## underdense amorphous InGaZnO4 of density 5.24 g/cm³, O atom (bonded to 1 In, 1 Ga and 1 Zn; 2.82 Å from the defect) at an O vacancy holding one H (charge -1; as H on metal; the missing O was bonded to 2 Ga and 1 Zn; nearest metals Zn at 1.5 Å, Ga at 1.7 Å, Ga at 2.1 Å, In at 3.3 Å and In at 3.8 Å)
HSE06 on r2SCAN geometries results
remark: such values missed their lab check; a learned potential made the glass; metals trap two of the electrons, and in HSE06 such forms are almost never as stable as charge +1
electric quadrupole coupling constant C_Q of the O-17 nucleus: 5.89 MHz